Calculated properties

PtPbS2Se in C2/m | r2SCAN+rVV10 | VRH shear modulus G: 11.07 GPa | E_VRH: 29.20 GPa | ν (Hill average): 0.319
CaCAs2 in R-3m | DFT-PBEsol | calculated smallest direct gap: 0.569 eV
tetragonal TaZnAg in P4/nmm | PET-OMat-S (machine-learned potential) | V/N: 16.8 Å3/atom
Mg5Se2Te3 in I-4m2, +0.8% uniaxial strain along [001] | DFT (r2SCAN) | lowest zone-centre optic mode frequency (negative when imaginary): 42.17 1/cm | direction-averaged optical dielectric constant: 4.735 | static refractive index n(0) averaged over directions: 2.176 | linear birefringence (e-ray index minus o-ray index): 0.005
cubic ZnPd₂Cu in Fm3̄m, (110) plane strained biaxially by -0.8% | CHGNet 0.3.0 (machine-learned potential) | strain-induced change in total energy: 0.899 meV atom⁻¹ | ⟨σ_∥⟩ (tension positive): -1.291 GPa
Sc2In3N5 in Imm2 | DFT (r2SCAN) | lowest zone-centre optic mode frequency (negative when imaginary): 79.42 1/cm | average κ_L at room temperature: 38.44 W/m-K | mean κ_lat of the monoisotopic crystal at room temperature: 38.59 W/m-K
VPt in P21/m, on the lattice of VNi | DFT (LDA) | electronic DOS in a window of about ±0.2 eV centered on the Fermi energy: 0.767 states/eV per atom | avg. Fermi velocity v_F: 3.920 10⁵ m/s
tetragonal Na₂TlPS₄ in I4̄2m | DFT (r2SCAN) | average electron effective mass: 1.38 m_e